Simulation summary

compound, space group, case, experiment, theory, remark, result
YTiNi4Ga2 intermetallic, "P-6m2, No. 187", -, -, HISS+SOC, -, volume 14.4 Å3/atom
Ba2ScSnO6 (barium scandium tin oxide), "Fm-3m, No. 225", -, -, r2SCAN meta-GGA, -, D(E) averaged from about 0.2 eV below to about 0.2 eV above E_F 0.787 states/eV per atom; G_H 75.70 GPa; Young's modulus E in the Hill approximation 192.8 GPa; C11 261.2 GPa; C12 82.01 GPa; C44 67.62 GPa
Ag2Cd2In2Se5Te, "P1, No. 1", -, -, DFT (PBEsol), without LO-TO splitting, highest Γ-point phonon frequency 216 cm^-1
Ga3AlSb2P2, Cmm2, -, -, HSE06 hybrid DFT, -, calculated electronic band gap 0.96 eV
alpha-Bi2O5Se, -, under biaxial strain of +0.8% in the (100) plane, -, PET-OMat-S+D3(BJ) (machine-learned potential), -, min. optical phonon freq. at Γ (imag. as negative) -31.60 cm^-1
ZrRuFeSn intermetallic, "F-43m, No. 216", +0.8% axial strain in the [110] direction, -, r2SCAN meta-GGA, -, strain energy per atom 0.873 meV atom⁻¹; uniaxial stress (tension positive) 2.194 GPa
Mg2OS, "Pmmn, No. 59", at p = 4 GPa, -, vdW-DF2, -, calculated electronic band gap 3.27 eV
CaCdCu4O6 (calcium cadmium copper oxide), "Pmm2, No. 25", under biaxial strain of +3% in the (100) plane, -, r2SCAN meta-GGA, without LO-TO splitting, highest Γ-point phonon frequency 590 cm^-1
AcRhH6 (actinium rhodium hydride), "R-3m, No. 166", under biaxial strain of -1% in the (0001) plane, -, r2SCAN meta-GGA, -, volume 10.0 Å3/atom
NbRu3Si4, R3, -, -, r2SCAN+SOC, -, volume 13.7 Å3/atom
LaAu2ZnGa intermetallic, "I-4m2, No. 119", at the lattice parameters of SrAu2ZnGa, -, HSE06 hybrid DFT, -, D(E) averaged from about 0.2 eV below to about 0.2 eV above E_F 0.558 states/eV per atom
RhPt2Zn intermetallic, "P4/mmm, No. 123", -, -, DFT (PBEsol), -, D(E) averaged from about 0.2 eV below to about 0.2 eV above E_F 0.788 states/eV per atom; average v_F 4.309 10⁵ m/s; G_H 86.93 GPa; Young's modulus E in the Hill approximation 233.2 GPa; C11 313.5 GPa; C12 229.9 GPa
CsCl-type HgLu, "Pm-3m, No. 221", -, -, PET-OMAD-S (machine-learned potential), -, K_0 75 GPa
ScAlN2 (scandium aluminum nitride), "R3m, No. 160", +1% axial strain in the [0001] direction, -, PET-MAD-S 1.6 (machine-learned potential), -, "isotropic average of the lattice thermal conductivity tensor at 300 K 76.29 W/(m·K); κ_L (⊥ c, 300 K) 88.71 W/(m·K); c-axis lattice thermal conductivity at 300 K 51.45 W/(m·K); average κ_L at 300 K (isotopically pure) 76.34 W/(m·K)"
B2 MnNi, "Pm-3m, No. 221", +4.5% axial strain in the [001] direction, -, r2SCAN meta-GGA, -, min. optical phonon freq. at Γ (imag. as negative) 253.4 cm^-1
PdPt5Cu2, I4/mmm, -, -, HSE06 hybrid DFT, -, D(E) averaged from about 0.4 eV below to about 0.4 eV above E_F 0.825 states/eV per atom; maximum phonon frequency at Γ (simulation cell) 224.8 cm^-1; alloy formation enthalpy from the P4/mmm parent compounds Pt3Cu and Pd3Cu -12.58 meV atom⁻¹
ZnInGaSnN4, Pm, -, -, r2SCAN+SOC, -, volume 13.5 Å3/atom
MgCdZn3Te5 (magnesium cadmium zinc telluride), "Imm2, No. 44", -, -, r2SCAN meta-GGA, -, volume 30.9 Å3/atom
PbS2 (lead sulfide), "R-3m, No. 166", -, -, r2SCAN+D3(BJ), doubtful: it relaxed to a cell whose proportions differ from the given one's by over 8%, min. optical phonon freq. at Γ (imag. as negative) 19.65 cm^-1
YC2 (yttrium carbide), "Fmmm, No. 69", -, "YC2 (tetragonal, I4/mmm): density 4.53 g/cm³", r2SCAN meta-GGA, -, lattice constant a 5.197 Å; lattice constant b 5.201 Å; unit cell dimension c 6.184 Å; ρ 4.487 g cm⁻³; average nearest-neighbor distance 1.677 Å; average distance between Y and its 10 nearest neighbours 2.632 Å
BaYTe2F, P4/mmm, -, -, r2SCAN meta-GGA, -, reciprocal of the direction-averaged inverse hole effective mass 0.401 m_0
Sb2Se5Sn, "P1, No. 1", under biaxial strain of -0.8% in the (001) plane, -, rVV10, -, strain energy per atom 0.270 meV atom⁻¹; mean in-plane stress σ_∥ (positive = tensile) -0.165 GPa
CrNbWN3 (chromium niobium tungsten nitride), "P3m1, No. 156", -, -, optB88-vdW, not the ground state; doubtful, E_form -0.74 eV per atom
RbHgScF6, P312, +2.4% uniaxial strain along [11-20], -, DFT (PBEsol), -, strain energy per atom 0.955 meV atom⁻¹; uniaxial stress (tension positive) 0.696 GPa
CaCl4, P-1, -, -, r2SCAN meta-GGA, -, volume 26.6 Å3/atom
Al3As4In2P, "R3m, No. 160", -, -, DFT (PBEsol), -, E_form -0.32 eV per atom
Cs2SrMg2S4 (cesium strontium magnesium sulfide), "C2/m, No. 12", under biaxial strain of +1.6% in the (001) plane, -, DFT (PBEsol), without LO-TO splitting, highest Γ-point phonon frequency 378 cm^-1
Nb4Rh intermetallic, "I4/m, No. 87", -, -, r2SCAN meta-GGA, -, D(E) averaged from about 0.2 eV below to about 0.2 eV above E_F 0.678 states/eV per atom
Ge6O8Si, "F-43m, No. 216", at the lattice parameters of Sn6SiO8, -, DFT (PBEsol), -, min. optical phonon freq. at Γ (imag. as negative) -143.8 cm^-1
CaY2SnO6, R3, -, -, HSE06 hybrid DFT, without LO-TO splitting, highest Γ-point phonon frequency 610 cm^-1
SrAgSn intermetallic, "P6_3/mmc, No. 194", at the lattice parameters of BaAgSn, -, DFT (PBEsol), -, room-temperature resistivity 72.4 μΩ cm
Mn2SiSe4, Cmmm, -, -, optB86b-vdW+SOC, -, D(E) averaged from about 0.2 eV below to about 0.2 eV above E_F 0.247 states/eV per atom; largest atomic spin magnetic moment 4.001 μB; maximum magnitude of the site-projected orbital moment 0.023 μB